{"compound": "Al7P2As3Sb2", "space_group": "R3m", "method": "HISS", "average electron effective mass [m_e]": 0.33}
{"compound": "GaBAsSb", "space_group": "I212121", "method": "GGA-PBEsol", "average electron effective mass [m_e]": 0.27}
{"compound": "MgGa2S4 (magnesium gallium sulfide)", "space_group": "Cmcm", "method": "r2SCAN meta-GGA", "average electron effective mass [m_e]": 0.27}
{"compound": "LiCu3TiTe4 (lithium copper titanium telluride)", "space_group": "P-43m", "method": "HSE06 hybrid DFT", "average electron effective mass [m_e]": 2.33}
{"compound": "Sc2S2Te", "space_group": "Immm", "method": "TASK", "average electron effective mass [m_e]": 0.87}
{"compound": "Zn2PtO4", "space_group": "Cmmm", "method": "HSE06 hybrid DFT", "average electron effective mass [m_e]": 0.31}
{"compound": "AgBiF4 (silver bismuth fluoride)", "space_group": "P4/mmm", "method": "rMS-RPBEl", "average electron effective mass [m_e]": 0.51}
{"compound": "CsNaSn2Cl6", "space_group": "R3", "method": "GGA-PBEsol", "average electron effective mass [m_e]": 1.12}
{"compound": "MgCdSi2P4", "space_group": "I-4", "method": "HISS", "average electron effective mass [m_e]": 0.35}
{"compound": "TiSiO4", "space_group": "P2/c", "method": "r²SCAN+rVV10", "remark": "doubtful", "average electron effective mass [m_e]": 1.70}
{"compound": "CsTlO2", "space_group": "R3m", "method": "GGA-PBEsol", "average electron effective mass [m_e]": 0.30}
{"compound": "VCrBa2SO5", "space_group": "I4mm", "method": "HSE06 hybrid DFT", "remark": "not the ground state; doubtful", "average electron effective mass [m_e]": 0.94}
{"compound": "KLiTe (potassium lithium telluride)", "space_group": "P-6m2", "method": "GGA-PBEsol", "average electron effective mass [m_e]": 0.25}
{"compound": "Te5Se3O16", "space_group": "Pm", "method": "r²SCAN+D3(BJ)", "average electron effective mass [m_e]": 0.98}
{"compound": "BaGa2PbO6 (barium gallium lead oxide)", "space_group": "R-3", "method": "HISS", "average electron effective mass [m_e]": 0.41}
{"compound": "Li2O", "space_group": "Fm-3m", "method": "DFT-LDA", "average electron effective mass [m_e]": 0.50}
{"compound": "Al4PBiSb2", "space_group": "P-4m2", "method": "GGA-PBEsol", "average electron effective mass [m_e]": 0.09}
{"compound": "Pb2HfZrO6", "space_group": "P1", "method": "r2SCAN meta-GGA", "average electron effective mass [m_e]": 0.35}
{"compound": "ZnMgSi2As4", "space_group": "Pc", "method": "mTASK", "average electron effective mass [m_e]": 0.33}
{"compound": "BeZn2S2Se", "space_group": "P3m1", "method": "M11-L", "average electron effective mass [m_e]": 0.20}
{"compound": "Sn4S7O", "space_group": "P1", "method": "HISS", "average electron effective mass [m_e]": 0.41}
{"compound": "Li2AgCl3 (lithium silver chloride)", "space_group": "Immm", "method": "r²SCAN+SOC", "average electron effective mass [m_e]": 0.46}
{"compound": "InTlSe2O6F2", "space_group": "Pm", "method": "HSEsol+SOC", "average electron effective mass [m_e]": 0.61}
{"compound": "BiMgS2I", "space_group": "C2/m", "method": "DFT-LDA", "average electron effective mass [m_e]": 0.30}
{"compound": "Cd4SeS2Te", "space_group": "Cm", "method": "GGA-PBEsol", "remark": "doubtful: the gap is so narrow that the bands may be inverted", "average electron effective mass [m_e]": 0.06}
{"compound": "Ca2Zr3O8", "space_group": "C2/m", "method": "HSE06 hybrid DFT", "average electron effective mass [m_e]": 1.05}
{"compound": "Zn3Pb2Se3Te2", "space_group": "R3m", "method": "vdW-DF3-opt2", "average electron effective mass [m_e]": 0.56}
{"compound": "Y3Sc2Ga2N7 (yttrium scandium gallium nitride)", "space_group": "R-3m", "method": "r²SCAN+D3(BJ)-ATM", "average electron effective mass [m_e]": 0.37}
{"compound": "Sn3SeS5", "space_group": "R3", "method": "rev-vdW-DF2", "average electron effective mass [m_e]": 0.40}
{"compound": "In2HfO5 (indium hafnium oxide)", "space_group": "Cmcm", "method": "r2SCAN meta-GGA", "average electron effective mass [m_e]": 0.34}
{"compound": "Sr2MgTe3 (strontium magnesium telluride)", "space_group": "P-3m1", "method": "GLLB-SC", "average electron effective mass [m_e]": 0.38}
{"compound": "PSeCl", "space_group": "P3m1", "method": "DFT-LDA", "average electron effective mass [m_e]": 0.29}